DFT results

- Ba2CaPt4In3 [P-4m2]: DFT-r2SCAN reflectance (450 nm) 36 %, reflectance (550 nm) 51 %, reflectance (633 nm) 56 %, reflectance (650 nm) 57 %
- V6FeSi [Pm-3]: DFT-r2SCAN reflectance (450 nm) 61 %, reflectance (550 nm) 63 %, reflectance (633 nm) 64 %, reflectance (650 nm) 65 %
- Ca2La2Pt3 [R-3m]: DFT-r2SCAN reflectance (450 nm) 43 %, reflectance (550 nm) 38 %, reflectance (633 nm) 41 %, reflectance (650 nm) 46 %
- AgNiTe2 [R-3m]: DFT-r2SCAN reflectance (450 nm) 47 %, reflectance (550 nm) 49 %, reflectance (633 nm) 61 %, reflectance (650 nm) 62 %
- CuAgAl [P2_1/m]: DFT-r2SCAN reflectance (450 nm) 54 %, reflectance (550 nm) 49 %, reflectance (633 nm) 61 %, reflectance (650 nm) 63 %
- AuSb2As2 [C2/m]: r2SCAN+rVV10 reflectance (450 nm) 77 %, reflectance (550 nm) 76 %, reflectance (633 nm) 78 %, reflectance (650 nm) 77 %
- ScHf2Rh [Immm]: DFT-r2SCAN reflectance (450 nm) 48 %, reflectance (550 nm) 55 %, reflectance (633 nm) 57 %, reflectance (650 nm) 57 %
- LaY2ScSb4 [P2/m]: r2SCAN+rVV10 reflectance (450 nm) 41 %, reflectance (550 nm) 40 %, reflectance (633 nm) 40 %, reflectance (650 nm) 41 %
- Y3IrIn3Ge2 [P-62m]: DFT-r2SCAN reflectance (450 nm) 52 %, reflectance (550 nm) 51 %, reflectance (633 nm) 52 %, reflectance (650 nm) 52 %
- Ca4In3 [R-3m]: DFT-r2SCAN reflectance (450 nm) 54 %, reflectance (550 nm) 60 %, reflectance (633 nm) 62 %, reflectance (650 nm) 61 %
- Y6BSe5 [C2/m]: DFT-r2SCAN reflectance (450 nm) 19 %, reflectance (550 nm) 23 %, reflectance (633 nm) 27 %, reflectance (650 nm) 28 %
- Y2Mg3Cu2 [C2/m]: DFT-r2SCAN reflectance (450 nm) 60 %, reflectance (550 nm) 59 %, reflectance (633 nm) 63 %, reflectance (650 nm) 64 %